First-principles data

r²SCAN+rVV10 run on SiH3(NiPr2)/wz-ZnO(10-10), hydroxylated (terminal OH: 3.0 nm⁻², bridging OH: 3.0 nm⁻², H2O: 3.0 nm⁻²), coverage 0.75 × 10¹⁴ cm⁻², molecular state (remark: not checked against measurements; at best metastable, as a reacted form is lower in r2SCAN+rVV10) finished: adsorbate binding energy E_b (more negative = stronger binding) = -0.70 eV